Within PBE, argutite (germanium dioxide) (strained +6.75% in shear between [100] and [001]) is found to have a softest optical mode frequency at q = 0 (negative if unstable) of 149.3 1/cm.